amorphous In-Ga-Zn oxide (In:Ga:Zn = 2:1:1), O atom (bonded to 1 Ga and 2 Zn; to 1 Ga and 3 Zn without the defect; 3.32 Å from the defect) at an O vacancy (charge +2; the missing O was bonded to 1 In, 2 Ga and 1 Zn; nearest metals Ga at 2.1 Å, Ga at 2.2 Å, In at 2.7 Å, Ga at 3.0 Å and Zn at 3.1 Å) by HSE06 on r2SCAN geometries (remark: such values missed their lab check; a learned potential made the glass; includes a lasting rearrangement of the glass) => ¹⁷O C_Q 5.59 MHz
amorphous multicomponent oxide with In, Ga and Zn cations in a mole ratio of 5:1:3, O atom (bonded to 1 In and 2 Ga; to 1 In, 2 Ga and 1 Zn without the defect; 2.27 Å from the defect) at interstitial H (charge +1; as a hydroxyl; nearest metals Zn at 2.4 Å, In at 2.7 Å, Ga at 2.8 Å, In at 2.8 Å and Zn at 3.0 Å) by HSE06 on r2SCAN geometries (remark: such values missed their lab check; a learned potential made the glass) => ¹⁷O C_Q 5.08 MHz
amorphous multicomponent oxide with In, Ga and Zn cations in a mole ratio of 5:1:6, O atom (bonded to 2 In, 1 Ga and 1 Zn; 3.23 Å from the defect) at an O vacancy (charge +2; the missing O was bonded to 2 In and 2 Zn; nearest metals Zn at 1.9 Å, In at 2.2 Å, In at 2.3 Å, Zn at 2.6 Å and Ga at 3.2 Å) by LAK on r2SCAN geometries (remark: such values missed their lab check; a learned potential made the glass) => ¹⁷O C_Q 2.55 MHz
amorphous In-Ga-Zn oxide (In:Ga:Zn = 3:1:1), O atom (bonded to 3 In; to 4 In without the defect; 3.96 Å from the defect) at interstitial H (charge -1; as a hydroxyl; nearest metals Ga at 2.3 Å, In at 2.5 Å, In at 2.5 Å, In at 2.8 Å and Ga at 2.9 Å) by LAK on r2SCAN geometries (remark: such values missed their lab check; a learned potential made the glass; it may ionize in a larger cell; metals trap two of the electrons, and in HSE06 such forms are almost never as stable as charge +1; includes a lasting rearrangement of the glass) => ¹⁷O C_Q 3.52 MHz
amorphous multicomponent oxide with In, Ga and Zn cations in a mole ratio of 1:1:2, O atom (bonded to 1 In, 1 Ga and 1 Zn; to 1 In, 1 Ga and 3 Zn without the defect; 2.89 Å from the defect) at an O vacancy (charge +2; the missing O was bonded to 2 In and 2 Zn; nearest metals Zn at 1.7 Å, In at 2.6 Å, Ga at 3.0 Å, Zn at 3.1 Å and Zn at 3.2 Å) by HSE06 on r2SCAN geometries (remark: such values missed their lab check; a learned potential made the glass; includes a lasting rearrangement of the glass) => ¹⁷O C_Q 3.82 MHz
amorphous In-Ga oxide (In:Ga = 2:1), O atom (bonded to 2 In and 1 Ga; to 3 In and 1 Ga without the defect; 2.71 Å from the defect) at an O vacancy (charge 0; the missing O was bonded to 1 In and 2 Ga; nearest metals Ga at 2.0 Å, In at 2.1 Å, Ga at 2.3 Å, In at 2.4 Å and In at 3.2 Å) by r2SCAN (remark: such values missed their lab check; a learned potential made the glass; the sign means little, as η is near 1) => ¹⁷O C_Q -4.96 MHz, ηQ 0.92
amorphous multicomponent oxide with In, Ga and Zn cations in a mole ratio of 10:1:1, O atom (bonded to 3 In and 1 Zn; 3.14 Å from the defect) at an O vacancy (charge 0; the missing O was bonded to 4 In; nearest metals In at 2.0 Å, In at 2.0 Å, In at 2.5 Å, In at 3.0 Å and Zn at 3.4 Å) by LAK on r2SCAN geometries (remark: such values missed their lab check; a learned potential made the glass; it may ionize in a larger cell) => ¹⁷O C_Q 1.92 MHz
reduced-density amorphous InGaZnO₄ (ρ = 4.75 g cm⁻³), O atom (bonded to 1 Ga and 2 Zn; 3.27 Å from the defect) at an O vacancy holding one H (charge -1; as H on metal; the missing O was bonded to 1 In and 3 Zn; nearest metals Zn at 1.7 Å, In at 2.0 Å, Zn at 2.3 Å, Zn at 3.1 Å and Zn at 3.2 Å) by r2SCAN (remark: such values missed their lab check; a learned potential made the glass; it may ionize in a larger cell; metals trap two of the electrons, and in HSE06 such forms are almost never as stable as charge +1) => ¹⁷O C_Q 4.67 MHz, ηQ 0.73
amorphous multicomponent oxide with In, Ga and Zn cations in a mole ratio of 1:2:1, O atom (bonded to 1 In and 2 Ga; 3.36 Å from the defect) at an O vacancy (charge 0; the missing O was bonded to 3 In and 1 Ga; nearest metals In at 1.3 Å, Ga at 2.0 Å, In at 2.4 Å, In at 2.5 Å and Zn at 3.1 Å) by HSE06 on r2SCAN geometries (remark: such values missed their lab check; a learned potential made the glass) => ¹⁷O C_Q 5.26 MHz
amorphous multicomponent oxide with In, Ga and Zn cations in a mole ratio of 2:2:1, O atom (bonded to 3 In and 1 Ga; 3.41 Å from the defect) at interstitial H (charge -1; as H on metal; nearest metals Ga at 1.5 Å, Ga at 2.5 Å, In at 2.6 Å, In at 3.0 Å and In at 3.1 Å) by LAK on r2SCAN geometries (remark: such values missed their lab check; a learned potential made the glass; usually not the lowest form at this charge; includes a lasting rearrangement of the glass) => ¹⁷O C_Q 2.62 MHz
amorphous In-Zn-O with In:Zn = 1:2, O atom (bonded to 1 In and 3 Zn; 3.69 Å from the defect) at an O vacancy holding two H (charge 0; as two H on metals; the missing O was bonded to 2 In and 2 Zn; nearest metals Zn at 1.9 Å, In at 2.1 Å, In at 2.2 Å, Zn at 3.0 Å and Zn at 3.3 Å) by LAK on r2SCAN geometries (remark: such values missed their lab check; a learned potential made the glass) => ¹⁷O C_Q -3.01 MHz
amorphous multicomponent oxide with In, Ga and Zn cations in a mole ratio of 2:1:3, O atom (bonded to 1 In, 1 Ga and 2 Zn at 1.86 to 2.32 Å), non-defective cell, melt-quench realization 2 by r2SCAN (remark: such values missed their lab check; a learned potential made the glass; the sign means little, as η is near 1) => ¹⁷O C_Q -2.19 MHz, ηQ 0.91
amorphous In-Ga-O with In:Ga = 1:1, O atom (bonded to 1 In and 2 Ga; 3.98 Å from the defect) at an O vacancy holding two H (charge 0; as two H on metals; the missing O was bonded to 2 In and 1 Ga; nearest metals Ga at 1.9 Å, In at 2.1 Å, In at 2.2 Å, Ga at 3.6 Å and In at 3.7 Å) by r2SCAN (remark: such values missed their lab check; a learned potential made the glass) => ¹⁷O C_Q 5.08 MHz, ηQ 0.43
amorphous In-Zn oxide (In:Zn = 1:5), O atom (bonded to 1 In and 3 Zn; 2.73 Å from the defect) at an O vacancy holding two H (charge 0; as two H on metals; the missing O was bonded to 3 In; nearest metals In at 2.0 Å, In at 2.3 Å, In at 2.8 Å, Zn at 3.5 Å and Zn at 3.6 Å) by r2SCAN (remark: such values missed their lab check; a learned potential made the glass) => ¹⁷O C_Q 3.43 MHz, ηQ 0.41
amorphous multicomponent oxide with In, Ga and Zn cations in a mole ratio of 2:1:2, O atom (bonded to 2 In and 2 Zn at 2.03 to 2.25 Å), non-defective cell, melt-quench realization 4 by r2SCAN with semicore states (remark: such values missed their lab check; a learned potential made the glass; the sign means little, as η is near 1) => ¹⁷O C_Q 3.28 MHz
amorphous In-Ga-Zn oxide (In:Ga:Zn = 1:3:2), O atom (bonded to 2 Ga and 1 Zn at 1.86 to 1.90 Å), defect-free, quenched sample 3 by LAK on r2SCAN geometries (remark: such values missed their lab check; a learned potential made the glass) => ¹⁷O C_Q 5.75 MHz